DFT results

PBEsol gives Fe substituting for P in Cu3PS4 (space group Pmn21) (1 in 4) a substitutional energy of 0.32 eV.
r2SCAN gives Ni substituting for Pt (Ni_Pt) in tetragonal PtTa4 (space group No. 87) (substitution level 1/5) a substitutional energy of 1.64 eV.
r2SCAN predicts that Pd substituting for Sn (Pd_Sn) in stannite SnCdCu2S4 (substitution level 1/4) has a calculated highest occupied to lowest unoccupied eigenvalue gap of 0.000 eV.
PBEsol predicts that Na substituting for Ca (Na_Ca) in a sheet of TlCaBr3 (substitution level 1/6) has a substitutional energy of 3.61 eV.